Calculations on PdPb2Bi2 (space group P4/nmm) with PBEsol with the coupling to phonons, with spin-orbit coupling yield a linear specific heat coefficient including spin-orbit effects of 13.42 mJ/(mol K²).
Calculations on monoclinic Bi2 La1 (space group C2/m, no. 12) with PBEsol with the coupling to phonons, with spin-orbit coupling yield a linear specific heat coefficient including spin-orbit effects of 4.48 mJ/(mol K²).